[r2SCAN+rVV10//rev-vdW-DF2] reaction Ru(cymene)(tmm)* → Ru(cyclo[C(CH(CH3)2)CHCHC(CH2)CHCH])(tmm)* + H* on Ru(0001), cymene: p-cymene, tmm: trimethylenemethane (remark: this method puts whole depositions too far uphill): reaction energy with each species adsorbed separately = -3.60 eV
[RPBE//rev-vdW-DF2] elementary step CHNH2* → NH2* + CH* on RhAl(110) with mixed Al/Rh termination: energy barrier for the surface reaction from the adsorbed initial state = 1.12 eV
[r2SCAN+rVV10 with spin–orbit coupling] substitutional Ru on the Se site in freestanding 2H-WSe2 monolayer (remark: such values missed their lab check): charge-state transition level (+/0) referenced to the VBM = -0.11 eV, charge-state transition level (+/0) under the CBM = 1.52 eV, CTL (+1/0) w.r.t. vacuum = -5.20 eV, charge-state transition level (0/-) referenced to the VBM = 1.29 eV, charge-state transition level (0/-) under the CBM = 0.12 eV, CTL (0/-1) w.r.t. vacuum = -3.80 eV
[DD-PBE0 on HSE06 geometries] indium gallium zinc oxide in P2/m, Al(Ga)–N(O), Ga and Zn ordered in rows, charge +2, spin 1/2, on the O site with 2 Ga and 2 Zn at a mean 1.99 Å, about Cs symmetry, nucleus: Zn with 3 O at 1.97 to 1.98 Å and 1 N at 2.12 Å, 2.12 Å from the atom with the most spin, mean of 2 alike (remark: the isotropic part lacks core polarization): a_iso(⁶⁷Zn) = 18.9 MHz, axial hyperfine parameter b(⁶⁷Zn) (where A∥ = a + 2b) = 4.65 MHz
[rev-vdW-DF2] N(ads) on Mo(110) predosed with B to 23.2 atoms per nm², surface cell area 1.12 nm² (remark: this method missed its lab check on clean surfaces): formation energy referenced to gas-phase NH3 and H2 = -0.49 eV, ΔΔE_ads vs. clean surface (positive = weaker binding) = 0.46 eV
[transition-state theory on HSE06-D3(BJ)//r2SCAN+rVV10] amorphous Al2O3 with 7.2 OH per nm², reaction O-H* + MoCl5 → O-MoCl4* + HCl at a full inhibitor layer of (dimethylamino)trimethylsilane (bound by SiMe3(NMe2) + H* → SiC3H9* + C2H7N; 2.7 per nm²), 1.11 nm² cell, gas at 10 Pa (remark: not checked against measurements; one patch of a glass that a learned potential made; the slab has a lower form; with estimated vibrations): log10 of the net rate per site in s⁻¹ at 250 °C, for this reaction in the absence of competing ones = -4.3, log10 of the net rate per site in s⁻¹ at 400 °C, for this reaction in the absence of competing ones = -3.6, log10 of the net rate per site in s⁻¹ at 550 °C, for this reaction in the absence of competing ones = -3.1
[r2SCAN-D4//ωB97X-D3(BJ)] the gas-phase dissociative electron attachment e⁻ + HNiPr2 → CH3CHNHCH(CH3)2 + CH3⁻, parent molecule: diisopropylamine (remark: not checked against measurements): Eth (thermochemical, 0 K) = 3.14 eV
[optB86b-vdW] 4-layer stack of BN in Ab Ca Ac Cb stacking, site letters run upward through the stack, cations lowercase and anions uppercase (remark: not checked against measurements): lattice constant (fixed at the monolayer value) = 2.510 angstrom, interlayer binding energy per interface = 25.30 meV Å⁻², electrostatic potential step Δφ across the slab (vacuum above minus below) = 0.0 mV, vertical electric polarisation P_2D (upwards taken as positive) = 0.000 pC/m
[transition-state theory on r2SCAN+rVV10] bare (111) face of copper, reaction [C11H19O2]* + HfCp(NMe2)3 → NMe2* + [C11H19O2]Hf(C5H5)(NMe2)2* (HfCp(NMe2)3 = (cyclopentadienyl)tris(dimethylamido)hafnium) at a full inhibitor layer of 2,2,6,6-tetramethyl-3,5-heptanedione (enol) (bound by Hthd → C11H19O2* + ½ H2; 1.3 per nm²), cell footprint 1.48 nm², gas pressure set to 10 Pa (remark: not checked against measurements; a product has no bond to the surface, and might desorb; from a constrained structure, not a true saddle; the top may be a constrained point on the way into the layer; with estimated vibrations): log10 of the net rate per site in s⁻¹ at 150 °C, for this reaction in the absence of competing ones = -10.8, log10 of the net rate per site in s⁻¹ at 250 °C, for this reaction in the absence of competing ones = -9.2, log10 of the net rate per site in s⁻¹ at 350 °C, for this reaction in the absence of competing ones = -8.1
[DD-r2SCAN] c-diindium trioxide, H(i)–O(i), most stable geometry for each charge state (remark: not checked against measurements): relaxation volume (charge state +1, electron reservoir at the VBM) = 11.1 Å3, V_rel (q = +1, EF = CBM) = 16.8 Å3, lowest (most negative or least positive) strain derivative of the formation energy among defect orientations, (001) biaxial tension, charge state +1, Fermi level at the valence band maximum = -173 meV/%, (dE_f/dε_∥)_max over orientations, (001) biaxial strain, tension positive, q = +1, EF = E_VBM = -76 meV/%, rate of change of the formation energy with uniaxial-stress tensile strain along [110], q = +1, Fermi energy at the valence band edge, lowest value over orientations = -69 meV/%, max ∂E_form/∂ε for [110] uniaxial stress, tension positive, maximum taken over orientations, charge state q = +1, εF = VBM = -21 meV/%
[scalar-relativistic ωB97M-V] an isolated pair of neutral Si and Sb atoms, lowest electronic state found, relative to the separate atoms (remark: not checked against measurements): interaction energy ΔE_int at 1.3 Å = 34.37 eV, interaction energy ΔE_int at 1.4 Å = 22.53 eV, interaction energy ΔE_int at 1.5 Å = 14.15 eV, interaction energy ΔE_int at 1.6 Å = 8.230 eV, interaction energy ΔE_int at 1.8 Å = 1.322 eV, interaction energy ΔE_int at 2 Å = -1.598 eV
[hybrid DFT (HSE06)] β-trisilicon tetranitride in P63/m, Ti(i) defect, charge +1, spin 3/2, about S6 symmetry, nucleus: Ti with 6 N at 2.43 Å, part of the defect and with the most spin (remark: not checked against measurements): ⁴⁷Ti quadrupolar coupling constant = 15.7 MHz, quadrupolar asymmetry parameter ηQ = 0.00
[HSE06 ΔSCF] Ge(001)–HfO2 interface, O atom (bonded to 2 Ge at 1.83 to 1.84 Å and 1 Hf at 2.17 Å; 0.4 Å into the Ge from the interface) in a stack (remark: atoms' shifts narrowly missed their lab check; one small model of the interface; includes this model's interface dipole): EB − ⟨EB⟩ for O 1s (average taken inside the amorphous HfO2) = 1.16 eV
[CCSD(T)//ωB97X-D3(BJ)] gas-phase reaction e + Ni(CO)(PH3) → CO⁺ + Ni(PH3) + 2e (remark: not checked against measurements; some of this molecule's thresholds have a large triples correction): Eth (thermochemical, 0 K) = 16.25 eV
[r2SCAN+rVV10] M-phase (P21/c) ZrO2 (010) film with 6 layers of metal ions and vacuum on both sides, 1×2 lateral cell, bare surfaces (remark: this method missed its lab check): cation interlayer relaxation Δd_1,2 vs. bulk (counted from the surface inward, top and bottom averaged) = -7.9 %, cation interlayer relaxation Δd_2,3 vs. bulk (counted from the surface inward, top and bottom averaged) = 2.0 %, cation interlayer relaxation Δd_3,4 vs. bulk (counted from the surface inward, top and bottom averaged) = -0.7 %
[r2SCAN+rVV10] cluster of 3 Cu atoms on the bare (010) surface of α-MoO3, lowest-energy structure found, unreacted with the surface (remark: this method missed its lab check; may include a change of the surface itself; the program warned about an electronic state): binding energy per atom relative to isolated adatoms (positive = bound) = 0.03 eV, dissociation energy for loss of one atom as an isolated adatom = -0.14 eV
[r2SCAN+rVV10] α-cristobalite SiO2(101) surface with 4.9 single silanol groups per nm², F atom (bonded to Si of the surface) of reacted PF5 (split into F4HOP (with OH from the slab, with no bond to the surface) and F (on Si)), adsorbed at a surface density of 0.61 × 10¹⁴ per cm² (remark: other products may be lower): bond length between adsorbate F and surface Si = 1.58 angstrom, Δz above the uppermost heavy atom of the adsorbate-free surface = -0.4 angstrom
[harmonic transition-state theory on RPBE//rev-vdW-DF2] SiH2I2_ads → SiH2I_ads + I_ads on silicon-terminated Mo3Si(110) (remark: it probably has a faster way to split): log10 kf(200 °C) in s⁻¹ = 10.6, log10 kf(300 °C) in s⁻¹ = 11.0, log10 kf(400 °C) in s⁻¹ = 11.2, log10 of the reverse rate constant in s⁻¹ at 300 °C, per site at unit coverages = 10.0, log10 of the reaction probability per gas-surface collision at 300 °C = 0.0
[DFT (r2SCAN)] amorphous In-Ga-Zn oxide (In:Ga:Zn = 2:1:1), O atom (bonded to 3 In and 1 Ga; to 2 In and 1 Ga without the defect; 3.02 Å from the defect) at interstitial H (charge -1; as a hydroxyl; nearest metals In at 2.8 Å, In at 2.8 Å, In at 2.9 Å, In at 3.0 Å and In at 3.1 Å) (remark: such values missed their lab check; a learned potential made the glass; it may ionize in a larger cell; metals trap two of the electrons, and in HSE06 such forms are almost never as stable as charge +1; includes a lasting rearrangement of the glass): C_Q(¹⁷O) = -3.78 MHz, ηQ = 0.58
[DFT (r2SCAN)] polar orthorhombic HfO2 (space group 29) with cation-site Dy at 18.8% and compensating O vacancies on 4.69% of the O sublattice, fully relaxed, single Hf26Dy6O61 SQS (remark: not checked against measurements; the polar phase is strongly distorted): bulk modulus K (VRH) = 207 GPa, Hill-averaged shear modulus = 90 GPa
[DFT (r2SCAN)] interstitial O segregated to the B20 CoSi(001)/TiN(111) interface with Ti termination of the TiN, 1 solute per 1.15 nm², 6:15 surface unit cell match, twist angle 0°, TiN strain 1.5% and -2.4% (remark: not checked against measurements; an idealized interface, with no sites tried inside the TiN; may not be fully relaxed; the host has moments that may be an artifact; the interface was relaxed in a higher electronic state): segregation energy for the energetically preferred site, interstitial solute in bulk CoSi as reference (negative = stable segregation) = -4.00 eV
[r2SCAN+rVV10 with PBEsol's Born charges and ε∞] cell of 16 MgO formula units in the NaCl structure with 2 Be substituting for Mg, one quasi-random cell, (001) film clamped to the lattice of TiN, space group P1, pseudocubic axes a ≤ b, single domain at 0 K and fixed strain (remark: this method missed its lab check; r2SCAN+rVV10 misses the rise in permittivity seen in real (Be,Mg)O films): average static permittivity ⟨εs⟩ = 10.1, static εr perpendicular to the film surface = 8.64, a-axis static dielectric constant = 10.5, static dielectric tensor component εbb = 11.3, static permittivity εc = 8.65
[r2SCAN-D4//ωB97X-D3(BJ)] the gas-phase ligand exchange SiH(CH3)3 + Si2H6 → SiH2(CH3)2 + CH3SiH2SiH3 (remark: not checked against measurements): H(TS) − H(separated reactants) at 298 K on the singlet (S = 0) surface = 279.4 kJ mol⁻¹
[harmonic transition-state theory on optB88-vdW//rev-vdW-DF2] elementary step SiH3SiH2SiH2* → SiH2SiH2* + SiH3* on NiSi(111) with mixed Ni/Si termination (remark: the same calculation in rev-vdW-DF2 missed its lab check on barriers): log10 kf(200 °C) in s⁻¹ = 4.5, log10 kf(300 °C) in s⁻¹ = 5.8, log10 kf(400 °C) in s⁻¹ = 6.6, log10 of the reverse rate constant in s⁻¹ at 300 °C, per site at unit coverages = -3.4
[DFT (PBEsol)] LaPt2Si2 in P4/nmm, r2SCAN structure: specific Sharvin conductance, (001) plane = 0.330 ×10¹⁵ S/m², specific Sharvin conductance, (100) plane = 0.694 ×10¹⁵ S/m², specific Sharvin conductance, (110) plane = 0.681 ×10¹⁵ S/m², specific Sharvin conductance, (101) plane = 0.654 ×10¹⁵ S/m², specific Sharvin conductance, (111) plane = 0.658 ×10¹⁵ S/m²
[r2SCAN+rVV10] GaN(10-10) surface without adsorbates, reaction AlCl3(g) → AlCl2* + Cl* (dissociative adsorption; AlCl2 goes to the Ga atom and Cl to the N atom) at two bonded surface atoms (bare Ga and bare N), 1.32 nm² surface cell: new Al-Ga bond length in the product = 2.39 angstrom, new Cl-N bond length in the product = 1.84 angstrom
[DD-PBE0] substitutional N at the O site in a-InGaZnO with In:Ga:Zn = 2:3:1, O site originally coordinated by two Ga at 1.85 and 2.02 Å and one In at 2.09 Å (remark: a learned potential made the glass; not checked against measurements, and a related check on crystals missed; one site in one model; includes a lasting rearrangement of the glass): reaction energy Er for occupying the vacant O site from ½N2 (charge state going from 0 to -1, electron chemical potential at the CBM, negative if downhill) = 0.49 eV, reaction energy Er for occupying the vacant O site from ½N2 (charge state going from +2 to -1, electron chemical potential at the CBM, negative if downhill) = -0.01 eV
[DFT (r2SCAN)] ruthenium monoaluminide in Pm-3m, constant hydrostatic P = −2 GPa, tension ∥ [100], other σij relaxed, σ and ε referenced to the state under P alone: true tensile stress at 1% strain = 2.30 GPa, true tensile stress at 2.5% strain = 5.54 GPa, true tensile stress at 5% strain = 10.5 GPa, true tensile stress at 7.5% strain = 14.9 GPa, true tensile stress at 10% strain = 18.7 GPa, true tensile stress at 12.5% strain = 22.1 GPa
[ωB97M-V/SMD//B3LYP-D4] rupture of the Si–N linkage of Si(NHSiH3)2(OH)-NHSiH3, a molecular model of silicon nitride, by HF together with H3PO4 in aqueous medium, extra explicit H2O: 3, etchant: 1 mol/L, preassociated, mechanism: associative (remark: this method missed its lab check; another path, with a much lower barrier, may be taken instead; ωB97M-V's Si-N barriers are far below those from measured etch rates): ΔG‡(25 °C, largest rise from reactants or any earlier minimum, incl. off-path) = 80.9 kJ mol⁻¹, log10 of the Eyring rate constant per bond (s⁻¹) at 25 °C and 1 M preassociated etchant = -1.4
[HSE06 on r2SCAN geometries] amorphous InGaZnO_x (In/Ga/Zn molar ratio 1/2/1), Ga atom (bonded to 4 O; 2.87 Å from the defect) at an O vacancy holding one H (charge +1; as H on metal; the missing O was bonded to 1 In, 2 Ga and 1 Zn; nearest metals Zn at 1.9 Å, In at 2.0 Å, Ga at 2.4 Å, Ga at 2.9 Å and Ga at 3.2 Å) (remark: such values missed their lab check; a learned potential made the glass; includes a lasting rearrangement of the glass): ⁷¹Ga quadrupole coupling constant (C_Q) = 18.6 MHz
[r2SCAN-D4//ωB97X-D3(BJ)] the gas-phase ligand exchange MoOF4 + AlI3 → MoOF3I + AlFI2 (remark: not checked against measurements): enthalpy of reaction at 298 K = -9.8 kJ mol⁻¹
[DFT (r2SCAN)] InGaZnO4 (R3m) with Si on 11.1% of the Zn sites (1.4×10²¹ cm⁻³), crystal with Ga and Zn in separate layers, periodic array of neutral dopants, at the undoped r2SCAN lattice, no spin-orbit coupling (remark: not checked against measurements): penetration of the Fermi level into the conduction band of the impurity-free host with as many electrons in a uniform positive background = 1.888 eV